{"formula": "wurtzite AlN", "sg": "P63mc", "case": "Ca on Al's site next to Li on Al's site, charge -2, spin 1/2, about Cs symmetry, nucleus: N with 4 Al at 1.86 to 1.92 Å, 2.81 Å from the atom with the most spin, mean of 2 alike", "xc": "HSE06 hybrid DFT", "smallest-magnitude principal value of the ¹⁴N hyperfine tensor [MHz]": 1.26, "¹⁴N HFC principal value Aii (second largest in magnitude) [MHz]": 1.27, "¹⁴N HFC tensor principal value of greatest magnitude [MHz]": 6.92, "part of the ¹⁴N hyperfine constant a_iso due to core-electron spin polarization [MHz]": -1.67}
{"formula": "BN", "sg": "F-43m", "case": "C on B's site next to interstitial H, charge +1, spin 1/2, about C3v symmetry, nucleus: N with 1 H at 1.04 Å and 3 B at 1.53 Å, 2.31 Å from the atom with the most spin", "xc": "HSE06 hybrid DFT", "smallest-magnitude principal value of the ¹⁴N hyperfine tensor [MHz]": 22.1, "¹⁴N HFC principal value Aii (second largest in magnitude) [MHz]": 22.1, "¹⁴N HFC tensor principal value of greatest magnitude [MHz]": 64.3, "part of the ¹⁴N hyperfine constant a_iso due to core-electron spin polarization [MHz]": -13.7}